We ran HSE06 hybrid DFT on NaLiBF5 [C2/c] (remark: doubtful: it includes the strain energy of another functional's geometry) and found that its alloy formation enthalpy from the I41/amd parent compounds Li2BF5 and Na2BF5 is -0.765 meV/atom.